Simulation summary

Calculations on KAgSe₂ (space group P4/mbm, no. 127) (element: Ag) with r2SCAN+rVV10, harmonic yield a root-mean-square displacement of Ag along one axis at 298 K by r2SCAN of 0.131 Å.